DFT results

InGaZnO₄ (IGZO), PKA on the O sublattice, layered Ga/Zn-ordered structure (b < a < c), PKA bonded to 1 Ga and 3 In, 182-atom supercell at 0 K, recoil along [1 -0.25 -0.31], 65° from aiming at a bonded neighbour, passing 0.7 Å from the O atom 4.5 Å ahead, one trajectory after a 13.1 eV recoil | r²SCAN molecular dynamics | final distance of the struck atom from its site 3.8 Å